{"compound": "3C-SiC", "space_group": "F-43m", "system": "interstitial Ni, charge +1, 1 unpaired electron", "method": "DFT-PBEsol", "remark": "sensitive to a small gap between the defect's levels", "stretching constant k(Ni–C) for the nearest C among atoms neighboring Ni or its starting site [eV/Å²]": 9.6, "spring constant for stretching between nickel and each of the 2nd through 3rd closest carbon atoms adjacent to it or to its initial position [eV/Å²]": 9.7, "radial force constant for the 4th shortest Ni–C contact (counting C atoms neighbouring Ni or its unrelaxed site) [eV/Å²]": 6.8, "Ni–Si bond-stretching force constant k (2 closest Si among the neighbours of Ni and of its original site) [eV/Å²]": 6.9, "radial force constant for the 3rd shortest Ni–Si contact (counting Si atoms neighbouring Ni or its unrelaxed site) [eV/Å²]": 5.6, "stretching constant k(Ni–Si) for the 4th–6th nearest Si among atoms neighboring Ni or its starting site [eV/Å²]": 4.3}